DFT results

crystal & space group & case & method & remark & result \\
\hline
Janus PtSSe & P3m1 & sheet, 1 layer & DFT (LDA) & doubtful & ionization potential (IP) 6.49 eV \\
Sb₄SeTe₅ & P2/m, No. 10 & 2D slab, number of layers: 1 & RPBE+D3 & - & ionization potential (IP) 4.61 eV \\
GeTe & - & film with its surfaces parallel to the (112̄0) planes, thickness ~8 Å, Pb replacing the outermost Ge atoms & rev-vdW-DF2 & - & calculated band gap 0.49 eV \\
(112̄0)-oriented CdZn₄Se₅ surface & R3m, No. 160 & 4.0 Å slab & PET-MAD-S 1.6+D3(BJ) (machine-learned potential) & - & surface energy per unit area 0.46 J/m^2 \\
Li₆TaNb₂O₆ & P3̄1m, No. 162 & - & DFT-PBEsol & - & density of electronic states g(E) within roughly 0.4 eV on either side of the Fermi level 0.183 states/eV per atom \\
Sn₃Si₄Ge₇ & Cm, No. 8 & - & GFN1-xTB (tight binding) & - & compression modulus 71 GPa \\
FeMo₃ & Fm3̄m, No. 225 & - & EAM (force field) & - & polycrystalline transverse sound velocity 3.284 km s⁻¹; Debye temperature derived from elastic moduli 445.1 K \\
NbWSe4 & C2/m & sheet, 1 layer & DFT-r2SCAN & - & vacuum work function 5.47 eV \\